DFT results

We ran RPBE-D3//r²SCAN+rVV10 on Si₂H₆ on the clean, siloxane-closed (0001) surface of α-quartz SiO₂ (molecularly adsorbed at 0.70 per nm²) (remark: not checked against measurements) and found that its adsorption energy E_ads (negative = exothermic) is -0.27 eV.